DFT results

We ran r²SCAN on MgPtO3 [R3c] and found that its total magnetic moment per atom is 0.00 μ_B/atom. When the (10$\bar{1}$1) surface plane of Ru$_{3}$MoY$_{2}$ [R$\bar{3}$m, #166] is calculated with r²SCAN, the E$_{vac}$ − E$_{F}$ is 2.76 eV. We ran Eliashberg theory (on r2SCAN's linear response, with PBEsol's spin-orbit correction) on WTi$_{3}$C$_{4}$ [C2/m, #12] (spin-orbit: if heavy) and found that its T$_{c}$ (iso. Eliashberg, r2SCAN, incl. any SOC correction) is 3.8 K, its anisotropic Migdal–Eliashberg critical temperature T$_{c}$ (r²SCAN, SOC-corrected where applicable) is 3.9 K, its EPC constant λ (r2SCAN, SOC-corrected where applicable) is 0.56, its r2SCAN logarithmically averaged phonon energy ħω_log, with the spin-orbit coupling correction if any is 32.4 meV, its r2SCAN electronic specific heat coefficient γ, including any spin-orbit correction is 8.51 mJ/(mol K²) and its clean-limit London penetration depth (r2SCAN, with any spin-orbit correction) is 48 nm. We ran r²SCAN on the (0 1 0) surface plane of GaZn$_{2}$Nb [Cmcm, #63] and found that its E$_{vac}$ − E$_{F}$ is 4.50 eV. When AgTlS [Pnma, #62] is calculated with r²SCAN, the bulk modulus B is 34 GPa. When the (1 1 1) surface plane of Ga$_{2}$TlKTe$_{3}$ [P2/m, #10] is calculated with r2SCAN+rVV10, the surface energy per unit area is 0.36 J/m². We ran r2SCAN+U on GaScCu$_{2}$O$_{4}$ [P$\bar{3}$m1, #164] and found that its mean atomic volume is 11.8 Å^3/atom. We ran r²SCAN on the (100) surface of Cu [Fm-3m] and found that its surface energy per unit area is 1.76 J/m². In the lab, it shows a surface energy of 1.7 J/m² (single crystal, (100) face, 300 K).